DFT results

- amorphous SiO2, one CH4 molecule, at one cell's bottleneck, in a ring of 7 Si and 7 O atoms, centred 2.02 Å from the nearest atom of the undisturbed glass, closest contact H to O 1.96 Å, at the transition state: r2SCAN+rVV10 (remark: a learned potential made the glass) guest harm. vib. freq. (highest, glass fixed) 3370 cm^-1, 2nd highest harmonic normal-mode frequency of the gas species with the glass network fixed 3250 cm^-1, 3rd highest harmonic frequency of the guest (host atoms fixed) 3200 cm^-1, harmonic wavenumber ν̃ of the 4th highest guest mode in a rigid glass matrix 3090 cm^-1, harmonic wavenumber ν̃ of the 5th highest guest mode in a rigid glass matrix 1580 cm^-1, harmonic wavenumber ν̃ of the 6th highest guest mode in a rigid glass matrix 1560 cm^-1